BF/Ru(0001) by r2SCAN+rVV10//rev-vdW-DF2 (remark: the same calculation in rev-vdW-DF2 missed its lab check) => formation energy (against BH3(g), HF(g) and H2(g)) -3.04 eV
fluorine substituting for oxygen in amorphous InGaZnO4 with a low density of 5.24 g/cm³, where the host O had bonds of 1.87 Å to Ga and 2.11 and 2.15 Å to In, Fermi level at the bottom of the conduction band, with respect to 1/2 F2 and 1/2 O2 by HISS (remark: a learned potential made the glass; not checked against measurements; one site in one model; in a larger cell the conduction band may take its electrons) => formation energy (charge -1) 0.88 eV